Calculated properties

Sr2GaTaO6 (strontium gallium tantalate) [I4/m] / r2SCAN+rVV10 / calculated density: 7.11 g/cm³ / E_coh: 6.32 eV atom⁻¹
Ag3Mg8Al3S14 [P21] / HSEsol / calculated Eg^dir: 3.81 eV / calculated density: 2.86 g/cm³ / formation energy with respect to competing phases: 27 meV/atom
MnBr (manganese monobromide) [R-3m] / r2SCAN+U+rVV10 / ΔEf: -0.72 eV atom⁻¹
NaBiHf2O6 [R3] / HSE06 / calculated energy gap: 4.58 eV
Th2Se3S [P-62m] / r2SCAN+rVV10 / total magnetic moment per atom: 0.00 μB/atom
Cs2AgAlC6 [Amm2] / r²SCAN / cell volume per atom: 27.5 Å³ per atom
CsMnCl3 (cesium manganese chloride) [P63/mmc] / r2SCAN+U / calculated density: 3.35 g/cm³ / formation energy with respect to competing phases: -22 meV/atom [measured: CsMnCl3 (CsMnCl3 I (rhombohedral, 9-layer), R-3m): density = 3.48 g/cm³ (immersion)]
NaBa2O [Cmme] / PBEsol / cell volume per atom: 42.3 Å³ per atom
MgPt2Cd [P4/mmm] / r²SCAN / ΔEf: -0.66 eV atom⁻¹
NaYBeF6 [P-6] / HSE06 / calculated energy gap: 9.11 eV
Mn2FeNbO6 [R3] / r²SCAN / cell volume per atom: 11.1 Å³ per atom
WNiP [P-62m] / r²SCAN / ΔEf: -0.35 eV atom⁻¹